{"compound": "amorphous InGaZnO4 (cooled at 270 K/ps)", "system": "In atom (bonded to 6 O; 3.92 Å from the defect) at interstitial H (charge -1; as a hydroxyl; nearest metals Zn at 2.2 Å, Zn at 2.3 Å, In at 2.5 Å, In at 2.6 Å and In at 2.7 Å)", "method": "LAK on r2SCAN geometries", "remark": "such values missed their lab check, which had only other elements; a learned potential made the glass; metals trap two of the electrons, and in HSE06 such forms are almost never as stable as charge +1; includes a lasting rearrangement of the glass", "C_Q(¹¹⁵In) [MHz]": -173}